Within r2SCAN+rVV10//rev-vdW-DF2, the reaction CCCHCHCHCC* → CCHCHCHCC* + C* on Rh(100) (remark: the same calculation in rev-vdW-DF2 missed its lab check; the barrier may be far too high, as the path may not begin at the reactant's lowest pose) is found to have a reaction barrier measured from the adsorbed reactant of 1.61 eV.

the reaction Ru(EtCp)(dmpd)* → Ru(CH3C(CH)CHC(CH2)CH3)(EtCp)* + H* on Ru(10-15) precovered with 5.9 O per nm² (1.69 nm² cell, dmpd: 2,4-dimethylpentadienyl) was studied in r2SCAN+rVV10//rev-vdW-DF2 (remark: the same calculation in rev-vdW-DF2 missed its lab check on clean surfaces' barriers; the layer rearranges into a higher form than its reference, and a lower one may exist; the search may have missed a lower arrangement of the layer), where its reaction barrier measured from the adsorbed reactant equals 0.55 eV, its transition-state level on the energy profile, with the gas-phase reactant as zero equals -2.93 eV and its transition-state destabilisation relative to the clean surface, both energies referenced to the gas (positive = less stable) equals 1.42 eV.